Computed values

1. copper (Cu) (Fm3̄m, #225), ordered Ge-for-Cu substitution (1 per 16 Cu sites), neutral Cu15Ge cell of symmetry Im-3m, in tension along [110], other stresses relaxed: r²SCAN distance between the Cu-Cu neighbours that the load stretches most (at 0% tensile strain) 2.560 Å, distance between the Cu-Cu neighbours that the load stretches most (at 1% tensile strain) 2.587 Å, distance between the Cu-Cu neighbours that the load stretches most (at 2.5% tensile strain) 2.627 Å, distance between the Cu-Cu neighbours that the load stretches most (at 5% tensile strain) 2.694 Å, distance between the Cu-Cu neighbours that the load stretches most (at 6.2% tensile strain) 2.727 Å, distance between the Cu-Cu neighbours that the load stretches most (at 7.5% tensile strain) 2.759 Å